[LDA (VWN)] Pt-Pb compound PtPb2 [I4/mcm], (1 0 0) face, 13.9 Å film: computed bandgap = 0.0 eV
[HSEsol] ditungsten carbide [P-31m], (11-20) face, 5.2 Å film: computed bandgap = 0.0 eV; vs measured: bulk W2C (orthorhombic, Pbcn): band gap = 0 eV (metallic, no gap)
[PBEsol+DMFT] Mo-Mn-Ga compound MoMn2Ga [Fm-3m], (1 1 0) face, 8.2 Å film: largest screened d-shell local moment in the paramagnetic phase = 3.425 μ_B, largest instantaneous d-electron local moment = 3.610 μ_B
[HSE06 hybrid DFT] Mg-Ag-Cu compound MgAg2Cu [I-4m2], (1 0 0) face, 9.8 Å film: electronic DOS in a window of about ±0.2 eV centered on the Fermi energy = 0.306 states/eV per atom